| Compound | Symmetry | System | Functional | Remark | Result |
|---|---|---|---|---|---|
| PbPt<sub>7</sub> | No. 225 | +2% biaxial strain in the (110) plane, other dimensions held | PBEsol | doubtful: the average over energy may be far from the value at the Fermi level itself, and can even change the other way | electronic density of states near the Fermi level (within about 0.2 eV) 1.206 states/eV per atom |
| CuNi<sub>4</sub>SbSn<sub>2</sub> | No. 139 | - | r²SCAN+rVV10 | - | electronic density of states near the Fermi level (within about 0.2 eV) 0.604 states/eV per atom |
| Pt2CuAl | P2/m | +2% uniaxial strain along [001], other dimensions held | v2-sregTM | - | electronic density of states near the Fermi level (within about 0.2 eV) 0.481 states/eV per atom; average v<sub>F</sub> 5.113 10⁵ m/s |
| CuNbPtW | No. 25 | at 16 GPa | PBEsol | - | electronic density of states near the Fermi level (within about 0.2 eV) 0.658 states/eV per atom; average v<sub>F</sub> 4.031 10⁵ m/s |
| CoLuPb | No. 194 | - | r²SCAN | - | electronic density of states near the Fermi level (within about 0.2 eV) 0.636 states/eV per atom |
| Pt5ZnAl2 | Cmmm | on the lattice of Ni5ZnAl2 | PBEsol | - | electronic density of states near the Fermi level (within about 0.2 eV) 0.121 states/eV per atom |
| In<sub>5</sub>Pd | No. 123 | +0.75% uniaxial strain along [110] | PBEsol | - | electronic density of states near the Fermi level (within about 0.2 eV) 0.380 states/eV per atom; elastic strain energy 0.203 meV atom⁻¹; tension-positive uniaxial stress 0.345 GPa |
| MnAu3 | I4/mmm | - | vdW-DF-C09 | not the ground state | electronic density of states near the Fermi level (within about 0.2 eV) 0.481 states/eV per atom; spin polarisation of the electronic states near the Fermi level -41.63 %; maximum local spin moment 4.024 μ_B |
| CoFeMnNi<sub>5</sub> | No. 38 | - | v2-sregTM | - | electronic density of states near the Fermi level (within about 0.2 eV) 0.565 states/eV per atom; spin polarisation of the electronic states near the Fermi level -26.26 %; maximum local spin moment 3.309 μ_B |
| TeZr | No. 194 | on the lattice of TiTe | LDA | - | electronic density of states near the Fermi level (within about 0.2 eV) 0.372 states/eV per atom; average v<sub>F</sub> 3.501 10⁵ m/s |
| BiTe | No. 225 | - | v2-sregTM | - | electronic density of states near the Fermi level (within about 0.2 eV) 0.803 states/eV per atom; average v<sub>F</sub> 11.66 10⁵ m/s |
| NbPd<sub>8</sub>W | No. 83 | - | PBEsol | - | electronic density of states near the Fermi level (within about 0.2 eV) 0.722 states/eV per atom |